DFT results

Within r2SCAN+rVV10 shifted to the HSE06 gap, Bi2Ba2O2Se3 in C2/m is found to have a RI at 589 nm (along c) of 2.47, an index of refraction for 589 nm light polarized perpendicular to the bc-plane of 3.81 and a refractive index along the b axis at 589 nm of 3.96.
Ga2IrBa2 in R-3m was studied in r2SCAN+rVV10, where its density of states at the Fermi level with spin-orbit coupling equals 0.70 per eV per atom.
PtCa6Sr2 in Fm-3m was studied in r²SCAN, where its spontaneous magnetization equals 0.034 T and its spin polarisation P(E_F) equals 3 %.
WNb5 in Cmmm was studied in r²SCAN, where its worst-axis ρ_0λ equals 6.01 ×10⁻¹⁶ Ω m².
Ca2Au4Al3Sn in P-4m2 was studied in r²SCAN, where its gold 5d occupation number per atom equals 9.6, its Au 5d-band center vs. E_F (occupied states) equals -5.45 eV, its aluminum 3p occupation number per atom equals 2.6, its Al 3p-band center vs. E_F (occupied states) equals -3.24 eV, its tin 5s occupation number per atom equals 1.5 and its Sn 5s-band center vs. E_F (occupied states) equals -7.87 eV.
Within HSE, C18H6S3 in P21 is found to have a computed min. direct gap of 3.25 eV and a computed E_gap with SO coupling of 3.25 eV.
Ga2BeS4 in I-42m was studied in r²SCAN, where its electric field gradient V_zz at Be equals -0.052 ×10²¹ V/m², its EFG asymmetry parameter η at the Be site equals 0.00, its absolute value of the nuclear quadrupole coupling constant of beryllium equals 0.066 MHz, its highest nuclear quadrupole resonance frequency of beryllium equals 0.033 MHz, its electric field gradient V_zz at Ga equals 0.25 ×10²¹ V/m² and its EFG asymmetry parameter η at the Ga site equals 0.00.
Within r²SCAN, IrRh4La2B4 in Fmmm is found to have an ω_p of 2.70 eV, a Fermi-surface rms average of v_F of 3.42 ×10⁵ m/s, a product of resistivity and mean free path of 24.5 ×10⁻¹⁶ Ω m², a lowest plasma frequency ω_p of 1.71 eV, a plasma frequency along the direction where it is highest of 3.68 eV and a ρλ along the most favorable axis of 14.4 ×10⁻¹⁶ Ω m².